First-principles data

Formula & Space group & Case & Theory & Result \\
\hline
cubic IrSi & Pm$\bar{3}$m, cubic & - & MS2 & density of states within about 0.2 eV of the Fermi level 1.143 states/eV per atom; mean Fermi velocity 3.242 10⁵ m/s \\
monoclinic AuPTe & Cm, monoclinic & -1.2% uniaxial deformation along [010] & MGGAC & density of states within about 0.2 eV of the Fermi level 0.250 states/eV per atom \\